First-principles data

r2SCAN predicts that Sc3Fe [Cmcm] has a bulk modulus of 61 GPa.